hexagonal YbCuSn (space group P6₃mc, hexagonal)
functional: r²SCAN
net spin moment: 0.00 μB/atom

tetragonal HfTaPb₅Te (space group P4/nmm, tetragonal)
functional: r²SCAN+rVV10
average volume per atom: 28.0 Å³/atom

rhombohedral CaZrF₆ (calcium zirconium hexafluoride) (space group R3̄, rhombohedral)
functional: r²SCAN+rVV10
D_calc: 3.21 g/cc
cohesive energy Ec: 5.81 eV/atom

monoclinic CsNbO₃ (cesium metaniobate) (space group C2/m, monoclinic)
functional: r²SCAN
signed distance to the hull of all other phases (positive above): 86 meV/atom